Computed values

Calculations on the reaction [C11H19O2]* + HfCp(NMe2)3 → NMe2* + [C11H19O2]Hf(C5H5)(NMe2)2 (HfCp(NMe2)3 = (cyclopentadienyl)tris(dimethylamido)hafnium) at a full inhibitor layer of 2,2,6,6-tetramethyl-3,5-heptanedione (enol) (bound by Hthd + OH* → C11H19O2* + H2O; 1.4 per nm²) on amorphous SiO2 with 4.1 OH per nm² (1.45 nm² cell, gas at 10 Pa) with transition-state theory on HSE06-D3(BJ)//r2SCAN+rVV10 (remark: not checked against measurements; from a constrained structure, not a true saddle; one patch of a glass that a learned potential made; the final products' energy is unknown; the reference layer relaxed to a lower form; the slab has a lower form; with estimated vibrations) yield a log10 of the net rate per site in s⁻¹, ignoring competing reactions (150 °C) of -49.6, a log10 of the net rate per site in s⁻¹, ignoring competing reactions (250 °C) of -41.2 and a log10 of the net rate per site in s⁻¹, ignoring competing reactions (350 °C) of -35.5. Calculations on the reaction HfCp2Me2 → Hf(C5H5)2Me* + Me* (HfCp2Me2 = bis(cyclopentadienyl)dimethylhafnium) at a full inhibitor layer of butylphosphonic acid (bound by BuPO3H2 → PC4H10O3* + ½ H2; 5.4 per nm²) on bare W(110) (1.48 nm² cell, gas at 10 Pa) with transition-state theory on rev-vdW-DF2//r2SCAN+rVV10 (remark: not checked against measurements; a surface atom is drawn up, over an unknown barrier; from a constrained structure, not a true saddle; its electronic state is in doubt; the final products' energy is unknown; the inhibitors move aside, over an unknown barrier; with estimated vibrations) yield a log10 of the net rate per site in s⁻¹, ignoring competing reactions (150 °C) of -138.6, a log10 of the net rate per site in s⁻¹, ignoring competing reactions (250 °C) of -112.8 and a log10 of the net rate per site in s⁻¹, ignoring competing reactions (350 °C) of -95.4. Calculations on the reaction O-[C3H9Si]* + Hf(NMe2)4 → O-Hf(NMe2)3* + [C3H9Si]NMe2 (Hf(NMe2)4 = tetrakis(dimethylamido)hafnium) at a full inhibitor layer of hexamethyldisilazane (bound by SiMe3(NHSiMe3) + H* → SiC3H9* + SiC3H11N; 2.5 per nm²), less one molecule per cell, on a-HfO2 with a surface OH coverage of 6.7 per nm² (1.19 nm² cell, gas at 10 Pa) with transition-state theory on ωB97M-V//r2SCAN+rVV10 (remark: not checked against measurements; from a constrained structure, not a true saddle; one patch of a glass that a learned potential made; other bonds change too; with estimated vibrations) yield a log10 of the net rate per site in s⁻¹, ignoring competing reactions (150 °C) of -5.4, a log10 of the net rate per site in s⁻¹, ignoring competing reactions (250 °C) of -5.9 and a log10 of the net rate per site in s⁻¹, ignoring competing reactions (350 °C) of -6.2. With transition-state theory on rev-vdW-DF2//r2SCAN+rVV10, we obtain for the reaction MoCl5 → MoCl4* + Cl* at a full inhibitor layer of ethanethiol (bound by EtSH → C2H5S* + ½ H2; 5.9 per nm²), less one molecule per cell, on clean Mo(110) surface (1.54 nm² cell, gas at 10 Pa) (remark: not checked against measurements; an unconfirmed saddle; the inhibitors move aside, over an unknown barrier; the product can fall back, so it assumes a further step that takes 1 s; with estimated vibrations) a log10 of the net rate per site in s⁻¹, ignoring competing reactions (250 °C) of 0.9, a log10 of the net rate per site in s⁻¹, ignoring competing reactions (400 °C) of 0.7 and a log10 of the net rate per site in s⁻¹, ignoring competing reactions (550 °C) of 0.5. With transition-state theory on optB88-vdW//r2SCAN+rVV10, we obtain for the reaction HfCl4 → HfCl3* + Cl* at a full inhibitor layer of trichloro(propyl)silane (bound by Si(nPr)Cl3 → SiC3H7Cl* + 2 Cl*; 1.3 per nm²), less one molecule per cell, on clean Ru(0001) surface (1.57 nm² cell, gas at 10 Pa) (remark: not checked against measurements; an unconfirmed saddle; the inhibitors move aside, over an unknown barrier; the product can fall back, so it assumes a further step that takes 1 s; with estimated vibrations) a log10 of the net rate per site in s⁻¹, ignoring competing reactions (150 °C) of -0.7, a log10 of the net rate per site in s⁻¹, ignoring competing reactions (250 °C) of -0.4 and a log10 of the net rate per site in s⁻¹, ignoring competing reactions (350 °C) of -0.3. With transition-state theory on rev-vdW-DF2//r2SCAN+rVV10, we obtain for the reaction O-H* + Ru(EtCp)(NC4H4) → O-Ru(EtCp)* + pyrrole (Ru(EtCp)(NC4H4) = (ethylcyclopentadienyl)(pyrrolyl)ruthenium) on amorphous TiO2 with 4.1 OH per nm² (1.46 nm² cell, gas at 10 Pa) (remark: this method missed its lab check on sticking probabilities; one patch of a glass that a learned potential made; with estimated vibrations) a log10 of the net rate per site in s⁻¹, ignoring competing reactions (150 °C) of 2.0, a log10 of the net rate per site in s⁻¹, ignoring competing reactions (250 °C) of 3.0, a log10 of the net rate per site in s⁻¹, ignoring competing reactions (350 °C) of 2.3 and a log10 of the net rate per site in s⁻¹, ignoring competing reactions (450 °C) of 1.7. Calculations on the reaction Hf(NMe2)4 → Hf(NMe2)3* + NMe2* (Hf(NMe2)4 = tetrakis(dimethylamido)hafnium) at a full inhibitor layer of acetic acid (bound by AcOH + OH* → C2H3O2* + H2O; 4.1 per nm²), less one molecule per cell, on a-MoO3 surface (4.1 OH nm⁻²) representing the native oxide of molybdenum (1.46 nm² cell, gas at 10 Pa) with transition-state theory on HSE06-D3(BJ)//r2SCAN+rVV10 (remark: not checked against measurements; a structure isn't fully relaxed; from a constrained structure, not a true saddle; its electronic state is in doubt; one patch of a glass that a learned potential made; other bonds change too; the product can fall back, so it assumes a further step that takes 1 s; the reference layer relaxed to a lower form; with estimated vibrations) yield a log10 of the net rate per site in s⁻¹, ignoring competing reactions (150 °C) of 1.8, a log10 of the net rate per site in s⁻¹, ignoring competing reactions (250 °C) of 1.4 and a log10 of the net rate per site in s⁻¹, ignoring competing reactions (350 °C) of -1.0. With transition-state theory on ωB97M-V//r2SCAN+rVV10, we obtain for the reaction N-H* + Hf(NMe2)4 → N-Hf(NMe2)3* + HNMe2 (Hf(NMe2)4 = tetrakis(dimethylamido)hafnium) on a-Si2N2O (NH2: 1.7 nm⁻², OH: 3.4 nm⁻², NH: 3.4 nm⁻²) (1.18 nm² cell, gas at 10 Pa) (remark: r2SCAN+rVV10 missed its lab check on sticking probabilities; crowded by its periodic images; its edge-sharing tetrahedra may be unusually reactive; one patch of a glass that a learned potential made; the adsorbed molecule has a nearly broken bond; the saddle may be that of another motion; the slab has a lower form; with estimated vibrations) a log10 of the net rate per site in s⁻¹, ignoring competing reactions (150 °C) of 0.9, a log10 of the net rate per site in s⁻¹, ignoring competing reactions (250 °C) of -1.0, a log10 of the net rate per site in s⁻¹, ignoring competing reactions (350 °C) of -2.3 and a log10 of the net rate per site in s⁻¹, ignoring competing reactions (450 °C) of -3.3. Calculations on the reaction C2H5S2* → C2H4S + S* + H* at a full inhibitor layer of 1,2-ethanedithiol (bound by ethanedithiol + NH2* → C2H5S2* + NH3; 3.4 per nm²) on amorphous Si3N4 surface with 4.3 NH2 nm⁻² and 4.3 NH nm⁻² (1.16 nm² cell) with transition-state theory on HSE06-D3(BJ)//r2SCAN+rVV10 (remark: r2SCAN+rVV10 missed its lab check on layers' densities and losses; its edge-sharing tetrahedra may be unusually reactive; one patch of a glass that a learned potential made; other bonds change too; the reference surface relaxed to a lower form; the slab has a lower form) yield a log10 of the net rate per site in s⁻¹, ignoring competing reactions (150 °C) of -13.7, a log10 of the net rate per site in s⁻¹, ignoring competing reactions (250 °C) of -8.7, a log10 of the net rate per site in s⁻¹, ignoring competing reactions (350 °C) of -5.3 and a log10 of the net rate per site in s⁻¹, ignoring competing reactions (450 °C) of -2.9. Calculations on the reaction AcOH → OAc* + H* (by O-H scission; AcOH = acetic acid) on bare Cu(111) (0.88 nm² cell, gas at 10 Pa) with transition-state theory on rev-vdW-DF2//r2SCAN+rVV10 (remark: this method missed its lab check on sticking probabilities; assumes that the H is carried off) yield a log10 of the net rate per site in s⁻¹, ignoring competing reactions (150 °C) of -0.2, a log10 of the net rate per site in s⁻¹, ignoring competing reactions (250 °C) of 0.0, a log10 of the net rate per site in s⁻¹, ignoring competing reactions (350 °C) of 0.2 and a log10 of the net rate per site in s⁻¹, ignoring competing reactions (450 °C) of 0.4. With transition-state theory on optB88-vdW//r2SCAN+rVV10, we obtain for the reaction MoCl5 → MoCl5* (in which the surface's Si-Si bond parts) on Si(100)-(2×1), with one H on each dimer atom (1.18 nm² cell, gas at 10 Pa) (remark: r2SCAN+rVV10 missed its lab check on sticking probabilities; a spin crossing wasn't calculated; a structure isn't fully relaxed; other bonds change too; the product can fall back, so it assumes a further step that takes 1 s; with estimated vibrations) a log10 of the net rate per site in s⁻¹, ignoring competing reactions (150 °C) of -10.7, a log10 of the net rate per site in s⁻¹, ignoring competing reactions (250 °C) of -11.2, a log10 of the net rate per site in s⁻¹, ignoring competing reactions (350 °C) of -11.5 and a log10 of the net rate per site in s⁻¹, ignoring competing reactions (450 °C) of -11.8. Calculations on the reaction O-H* + MoO2Cl2 → O-MoO2Cl* + HCl at a full inhibitor layer of methanesulfonic acid (bound by MeSO3H + OH* → CH3SO3* + H2O; 3.6 per nm²) on amorphous Al2O3 with 7.2 OH per nm² (1.11 nm² cell, gas at 10 Pa) with transition-state theory on r2SCAN+rVV10 (remark: not checked against measurements; one patch of a glass that a learned potential made; the slab has a lower form; with estimated vibrations) yield a log10 of the net rate per site in s⁻¹, ignoring competing reactions (250 °C) of -11.0, a log10 of the net rate per site in s⁻¹, ignoring competing reactions (400 °C) of -8.6 and a log10 of the net rate per site in s⁻¹, ignoring competing reactions (550 °C) of -7.1. With transition-state theory on rev-vdW-DF2//r2SCAN+rVV10, we obtain for the reaction MoO2Cl* + H2 → MoHOCl(OH)* on MoO2Cl2-reacted AlN(0001) (N-H* → N-MoO2Cl*, HCl byproduct) with an initial termination of NH2 on 3/4 and NH3 on 1/4 of the top Al sites (1.00 nm² cell, gas at 10 Pa) (remark: not checked against measurements; the polar slab has an unscreened field; the precursor's own reaction is doubtful; the product can fall back, so it assumes a further step that takes 1 s; the reference surface relaxed to a lower form; with estimated vibrations) a log10 of the net rate per site in s⁻¹, ignoring competing reactions (150 °C) of -23.3, a log10 of the net rate per site in s⁻¹, ignoring competing reactions (250 °C) of -21.2, a log10 of the net rate per site in s⁻¹, ignoring competing reactions (350 °C) of -19.8 and a log10 of the net rate per site in s⁻¹, ignoring competing reactions (450 °C) of -18.8. With transition-state theory on r2SCAN+rVV10, we obtain for the reaction MoCl5 → MoCl4* + Cl* at a full inhibitor layer of bis(dimethylamino)dimethylsilane (bound by SiMe2(NMe2)2 + H* → SiC4H12N* + C2H7N; 1.9 per nm²) on disordered RuO2 on Ru(0001) with an OH density of 3.8 nm⁻² (ruthenium native-oxide model) (1.57 nm² cell, gas at 10 Pa) (remark: not checked against measurements; from a constrained structure, not a true saddle; one patch of a glass that a learned potential made; other bonds change too; the adsorbed precursor is ionized, so this holds only at about one per cell; the product can fall back, so it assumes a further step that takes 1 s; with estimated vibrations) a log10 of the net rate per site in s⁻¹, ignoring competing reactions (250 °C) of 4.1, a log10 of the net rate per site in s⁻¹, ignoring competing reactions (400 °C) of 0.8 and a log10 of the net rate per site in s⁻¹, ignoring competing reactions (550 °C) of -2.0. Calculations on the reaction MoCl5 → MoCl4* + Cl* at a full inhibitor layer of trimethoxy(phenyl)silane (bound by SiPh(OMe)3 → SiC8H11O2* + CH3O*; 1.1 per nm²), less one molecule per cell, on clean TiN(100) surface (1.78 nm² cell, gas at 10 Pa) with transition-state theory on r2SCAN+rVV10 (remark: not checked against measurements; the product can fall back, so it assumes a further step that takes 1 s; with estimated vibrations) yield a log10 of the net rate per site in s⁻¹, ignoring competing reactions (250 °C) of 1.3, a log10 of the net rate per site in s⁻¹, ignoring competing reactions (400 °C) of 1.1 and a log10 of the net rate per site in s⁻¹, ignoring competing reactions (550 °C) of 1.0.